1. Co2Si (space group Pnma), randomly placed Co vacancies, 12.0 per 100 lattice sites, or 18% of the Co sites, begun with parallel moments, atoms at rest, averaged over directions: PBEsol + Kubo-Greenwood (remark: may be somewhat high, as the method gives the perfect crystal a resistivity too; the host has few or slow carriers, so it may be off severalfold; any ferromagnetism of this host is weak, and may not be real; a cell changed shape, which a film might not allow) residual resistivity of one spin channel alone (spin parallel to the starting moments) 340 μΩ cm, residual resistivity of one spin channel alone (spin antiparallel to the starting moments) 390 μΩ cm
2. AlNi (space group Pm-3m), randomly distributed Ta_Al substitutional defects, defect site fraction 11.8/100 overall, 24% on Al sites, FM initial guess, static ions, mean over x, y and z: PBEsol + Kubo-Greenwood residual resistivity of one spin channel alone (spin parallel to the starting moments) 220 μΩ cm, residual resistivity of one spin channel alone (spin antiparallel to the starting moments) 220 μΩ cm
3. AlOs (space group Pm-3m), randomly distributed Os_Al substitutional defects, defect site fraction 6.1/100 overall, 12% on Al sites, FM initial guess, static ions, mean over x, y and z: PBEsol + Kubo-Greenwood (remark: spin-orbit coupling, which is left out, would probably raise it; some moments ended antiparallel, which may not be the lowest order; relaxed without spin) residual resistivity of one spin channel alone (spin parallel to the starting moments) 100 μΩ cm, residual resistivity of one spin channel alone (spin antiparallel to the starting moments) 96 μΩ cm
4. Al3Ti (space group I4/mmm), antisite disorder, D022 structure, long-range order parameter 0.00, where 1 is ordered and 0 random, begun with parallel moments, atoms at rest, averaged over directions: LDA + Kubo-Greenwood on PBEsol geometries (remark: not checked against measurements; a cell changed shape, which a film might not allow; relaxed without spin) residual resistivity of one spin channel alone (spin parallel to the starting moments) 230 μΩ cm, residual resistivity of one spin channel alone (spin antiparallel to the starting moments) 230 μΩ cm